Calculated properties

clean Si(100)-p(2×2) with buckled dimers, surface Si atom (bonded to 3 Si, and to Si of the adsorbate; 0.4 Å below the adsorbate-free surface's top heavy atom; one of 2 alike) beside reacted SiCl2 (split into ClSi (on Si) and Cl (on Si)), surface coverage 0.85 nm⁻² / r²SCAN+rVV10 (remark: other products may be lower) / smallest bond length d(Si–Si): 2.40 Å / longest Si–Si bond: 2.41 Å / d(Si–Si) to the adsorbate: 2.38 Å